First-principles data

Compound  Symmetry  Theory  Result  lab value
HfIrSiTe6  Pmn21  r2SCAN+rVV10  net magnetization 0.00 μB per atom  -
cubic bismuth oxide (Bi₂O₃)  I4̄3d  DFT-r2SCAN  enthalpy of formation -1.12 eV/atom  Bi2O3 (monoclinic, P21/c): formation enthalpy -574 kJ/mol (298 K)